DFT results

When Mn segregated at the Σ3 (111)[1-10] symmetric tilt grain boundary in fcc Ir (0.77 nm² per solute atom) is calculated with r²SCAN (remark: not checked against measurements), the surface segregation energy from a substitutional site in bulk Ir, solute left at its as-cleaved site (negative if bound) is -0.21 eV.
When P at the Ir(111)/N-terminated wurtzite AlN(000-1) coincidence interface (one solute per 0.77 nm² of interface, lattice-matched at 4:3 surface cells with a 30° twist, mismatch strain of 1% and 1% taken up by AlN) is calculated with r²SCAN (remark: not checked against measurements; an idealized interface, with no sites tried inside the AlN; the fracture surfaces are metastable; includes a transfer of charge that parted faces wouldn't have), the ΔE_seg (free surface) for a solute moving from a bulk Ir substitutional site onto the AlN fracture surface, negative if bound is -3.87 eV.